Computed values

the reaction SiH2OC(CH3)(CHC(CH3)(O))* → SiHOC(CH3)(CHC(CH3)(O))* + H* on Rh(100) was studied in optB88-vdW//rev-vdW-DF2 (remark: not checked against measurements), where its ΔE$_{r}$ (each adsorbed species calculated separately) equals -0.83 eV.

Within r2SCAN, a Ga atom (with a share of the trapped electrons; neighbours O at 1.87, 1.92 and 2.12 Å; nearest metal Ga at 2.59 Å; 4.32 Å from the defect) at interstitial H (charge -1; as a hydroxyl; nearest metals Zn at 2.2 Å, Zn at 2.4 Å, Ga at 2.5 Å, Ga at 3.0 Å and Ga at 3.0 Å) in amorphous Ga-Zn-O with Ga:Zn = 1:1 (remark: not checked against measurements; a learned potential made the glass; metals trap two of the electrons; includes a lasting rearrangement of the glass; without the cell's charged background, about 0.2 eV higher per unit of positive charge; with the core hole its sign may differ) is found to have a Ga 1s XPS binding energy shift (initial-state approximation) referenced to the mean of all Ga sites in the defect-free film of 0.53 eV and an initial-state chemical shift of the Ga 1s XPS binding energy from the same atom's defect-free value of 0.17 eV.

CoAl [Pm-3m] (in biaxial tension in (110), equal strains in the plane, free along its normal) was studied in r2SCAN, where its initial slope of the equibiaxial stress–strain curve equals 452 GPa.

A Zn atom (bonded to 4 O; 3.45 Å from the defect) at interstitial H (charge -1; as H on metal; nearest metals Zn at 1.6 Å, In at 1.9 Å, Ga at 3.4 Å, Zn at 3.5 Å and Zn at 3.5 Å) in amorphous multicomponent oxide with In, Ga and Zn cations in a mole ratio of 2:1:2 was studied in HSE06 on r2SCAN geometries (remark: such values missed their lab check; a learned potential made the glass; usually not the lowest form at this charge), where its C_Q (e²qQ/h) of ⁶⁷Zn equals 24.0 MHz.

Si on Ge's site in free-standing monolayer GeS (puckered) was studied in HSE06 (remark: the defect holds the carrier little better than the perfect sheet does; an unsure charge correction; such values missed their lab check), where its charge-state transition level (0/−2) referenced to the VBM equals 2.55 eV, its charge-state transition level (0/−2) under the CBM equals -0.09 eV and its (0/-2) charge transition level relative to the vacuum level equals -3.04 eV.

SiMe2(NMe2)2 adsorbed on hydroxylated wurtzite ZnO(0001), with 5.6 bridging OH per nm² (coverage 0.92 per nm², intact) was studied in ωB97M-V//r2SCAN+rVV10 (remark: not checked against measurements; the slab has an unscreened polarization field; a bond of the surface opens), where its ΔE$_{ads}$ (negative means binding) equals -1.45 eV.

An In atom (with a share of the trapped electrons; neighbours O at 2.23, 2.34, 2.36 and 2.60 Å; nearest metal In at 3.09 Å; 1.5 Å from the defect) at an O vacancy with one H 4.4 Å away (charge -1; as H on metal; the missing O was bonded to 3 In; the metals nearest to the vacant site are In at 1.5 Å, In at 2.2 Å, Ga at 2.5 Å, In at 2.7 Å and In at 3.5 Å) in amorphous multicomponent oxide with In, Ga and Zn cations in a mole ratio of 3:1:2 was studied in r2SCAN (remark: such values missed their lab check, which had only other elements; a learned potential made the glass; it may ionize in a larger cell; metals trap two of the electrons, and in HSE06 such forms are almost never as stable as charge +1; includes a lasting rearrangement of the glass), where its ¹¹⁵In quadrupolar coupling constant C_Q equals -292 MHz and its EFG asymmetry parameter η equals 0.61.

Within optB88-vdW//rev-vdW-DF2, an adlayer of acac on Al/Cu-terminated θ-CuAl2(101) (1.88 nm² cell, acac: acetylacetonate) (remark: not checked against measurements; the surface itself rearranges) is found to have a mean formation energy per adsorbate at 4.3 per nm², referenced to CH$_{4}$(g), H$_{2}$O(g) and H$_{2}$(g) of 3.81 eV.

Within rev-vdW-DF2, a single Pb adatom on bare TiN(100) (remark: the same calculation in r2SCAN+rVV10 missed its lab check on metal adatoms; the program warned about an electronic state) is found to have an atomic adsorption energy with respect to the isolated atom (negative means binding) of -2.532 eV.

vacancy-compensated Ga-doped Pca2₁ ZrO$_{2}$, Ga on 6.25% of cation sites and vacancies on 1.56% of O sites ((001) film at +2% biaxial strain, one quasi-random Zr30Ga2O63 cell, uniform polarization reversal with oxygen crossing the cation planes, through Pbcm) was studied in PBEsol (remark: not checked against measurements), where its switching barrier E$_{b}$ equals 147.5 meV per formula unit, its energy difference between the reversed and initial states at fixed dopant positions equals 7.3 meV per formula unit and its P$_{s}$ along c (ΔP/2) equals 73.6 μC/cm².

Dissolved Ir in NiSi [Pnma] (rich limits set by the pure elements or spontaneous vacancies, ignoring other compounds) was studied in RPBE on r2SCAN geometries (remark: not checked against measurements), where its equilibrium activation energy for diffusion by the interstitial mechanism, relative to its most stable site (Ni-rich limit) equals 3.58 eV and its equilibrium activation energy for diffusion by the interstitial mechanism, relative to its most stable site (Si-rich limit) equals 4.51 eV.

Within r2SCAN on HSE06 geometries, a nearest-neighbor Mn$_{Ga}$–Ca$_{Ga}$ pair in GaN (charge 0, spin 3/2, about Cs symmetry, nucleus: N with 1 Mn at 1.77 Å, 2 Ga at 1.97 Å and 1 Ca at 2.29 Å, 1.77 Å from the atom with the most spin) (remark: in a test radical the isotropic part was over 25% off the all-electron value) is found to have a ¹⁴N Fermi contact hyperfine constant of -2.80 MHz and a ¹⁴N anisotropic hyperfine constant b (A∥ = a + 2b) of -1.34 MHz.

Ru impurity in NiSi$_{2}$ [Fm$\bar{3}$m] (rich limits set by the pure elements or spontaneous vacancies, ignoring other compounds) was studied in RPBE on r2SCAN geometries (remark: not checked against measurements), where its equilibrium activation energy for diffusion by the interstitial mechanism, relative to its most stable site (Ni-rich limit) equals 4.11 eV and its equilibrium activation energy for diffusion by the interstitial mechanism, relative to its most stable site (Si-rich limit) equals 5.05 eV.

The etch step (*O)3Si(OH) + H2O(g) + H2O(g) → (*O)2Si(OH)2 + *OH + H2O(g) (H2O breaking the Si-O back bond, with a second H2O as the proton's relay) on low-cristobalite SiO$_{2}$(101) with 4.9 NH$_{2}$ per square nanometre (1.63 nm² cell) was studied in r2SCAN+rVV10 (remark: the surface is metastable, as it has a lower form; charges from the smooth valence density), where its Bader effective charge of the reacting Si atom at the reaction's saddle point equals 3.25 e.

the aqueous cleavage of the Al-N bond of Al(OH)2(H2O)-NH2 (a cluster model of AlN) by acid hydrolysis with H3O⁺ (3 further explicit waters, etchant at 1 mol/L, hydrolysis) was studied in B3LYP-D4/C-PCM (remark: this method missed its lab check; the metal has fewer neighbors than in many solids, so may react far more easily than its film; the metal may hold too few waters; ωB97M-V's barriers on metals are below measured ones), where its Gibbs free energy rise ΔG (25 °C, between the two barrier-defining points of ωB97M-V) equals 37.2 kJ/mol.

Within ωB97M-V/SMD//B3LYP-D4, aqueous Si-Ge scission with F⁻ as the etching species (SiF$_{3}$-Ge(GeH$_{3}$)$_{3}$ cluster for SiGe) (3 further explicit waters, etchant at 1 mol/L, associative path) (remark: this method missed its lab check) is found to have an electronic energy of the fourth intermediate relative to the separated reactants (with the bond broken and a new group on the center) of -82.2 kJ/mol, a TS5 (H transfer) ΔE$_{el}$ vs. infinitely separated reactants of -72.3 kJ/mol and an electronic energy ΔE of the product complex referenced to the free reactants of -177.6 kJ/mol.

Within PW6B95-D3(BJ)//ωB97X-D3(BJ), the oxidative addition PtCl2(CO)(g) + H2S(g) → PtH(SH)Cl2(CO)(g) (remark: the same calculation in ωB97M-V missed its lab check on transition metals' reaction enthalpies; a species has a lower, rearranged form) is found to have an enthalpy change of the reaction at 298 K of -19.4 kJ/mol.

a bilayer of H-WSTe (Te-W-S from the bottom) on H-WSTe (S-W-Te from the bottom) sliding from AbA BcB to AbA CaC stacking (sites lettered from the bottom, anions in capitals) was studied in LDA (remark: not checked against measurements), where its in-plane lattice constant held at the single-layer value equals 3.300 angstrom, its change in electrostatic potential difference across the slab (vacuum above minus vacuum below) equals 42.1 mV, its switchable out-of-plane polarization P_2D (half the absolute change in dipole per area) equals 0.187 pC/m, its energy barrier for interlayer sliding equals 16.00 meV per unit cell, its sliding energy barrier per unit area equals 1.697 meV/Å^2 and its peak shear stress between the layers equals 454 MPa.

gaseous Ti(CH2tBu)Cl3⁻ (doublet, anion of: trichloro(neopentyl)titanium) was studied in ωB97X-D3(BJ), where its distance from the titanium centre to a ligand carbon atom equals 2.100 angstrom, its minimum Ti–Cl distance between central atom and ligand equals 2.301 angstrom, its longest Ti(center)–Cl(ligand) distance equals 2.310 angstrom, its smallest C–Ti–Cl valence angle equals 104 degrees, its ∠(C–Ti–Cl)_max equals 110 degrees and its minimum Cl-Ti-Cl angle equals 107 degrees.

Co$_{i}$ in HfSiO$_{4}$ [I4$_{1}$/amd] (in the lowest form on its migration path) was studied in PBEsol (remark: a rival form or path lies close; not checked against measurements), where its Ω$_{rel}$ at q = 0 equals 6.3 Å^3.

The reaction GeH3SiH3(g) + H* → SiH3* + GeH4(g) (exchange with a surface group; the molecule's Si atom gives one of its own H atoms to the leaving group, and takes the surface's) at a surface Si atom on Si(001)-(2×1):H (2.36 nm² cell) was studied in transition-state theory on rev-vdW-DF2//r2SCAN+rVV10 (remark: not checked against measurements; a lower path may exist), where its lg(r/s⁻¹) per vacant site for reaction from the gas phase at 400 °C and 1 Torr equals -9.2, its lg(r/s⁻¹) per vacant site for reaction from the gas phase at 600 °C and 1 Torr equals -6.4, its lg(r/s⁻¹) per vacant site for reaction from the gas phase at 800 °C and 1 Torr equals -4.7, its lg(r/s⁻¹) per vacant site for reaction from the gas phase at 1000 °C and 1 Torr equals -3.4, its log10(k$_{f}$/s⁻¹) at 400 °C starting from the adsorbed pre-reaction complex equals -0.8 and its log10(k$_{f}$/s⁻¹) at 600 °C starting from the adsorbed pre-reaction complex equals 2.4.

Rh$_{As}$ in As$_{2}$Se$_{3}$ [C2/m] (on the 4i site with 6 Se neighbours at a mean 2.68 Å) was studied in r2SCAN+rVV10, where its Bader charge on Rh for defect charge state q = 0 equals 0.37 e.

The recoil ejection of SiCl from the surface of β-Si3N4(0001) with 6.0 NH2 and 6.0 NH per nm², then modified (NH2 replaced by Cl: 0.7 per nm²) (kick along the outward normal to the group SiCl as a whole, which has 3 Si-N bonds to the surface and whose Si lies 2.30 Å below the highest atom, 1.50 nm² cell at 0 K, one trajectory after a recoil of 37.37 eV, the departing fragment being the kicked atoms with any ligands that hung on them, less any that have broken away) was studied in r2SCAN molecular dynamics, where its kinetic energy of the departing fragment along the surface normal at t = 39.71 fs equals 18.74 eV, its kinetic energy of the departing fragment along the surface normal at t = 46.35 fs equals 17.13 eV, its kinetic energy of the departing fragment along the surface normal at t = 54.13 fs equals 15.80 eV and its kinetic energy of the departing fragment along the surface normal at t = 96.87 fs equals 1.54 eV.

Within rev-vdW-DF2//r2SCAN+rVV10, the reaction YH2* + F* → Y vacancy + YH2F(g) at a top Y atom (originally bonded to 3 O and 3 F) on fluorinated bixbyite Y$_{2}$O$_{3}$(111) with 3.1 F/nm² (1.94 nm² cell) (remark: not checked against measurements) is found to have a desorption energy (E$_{des}$) of the etch product of 7.94 eV.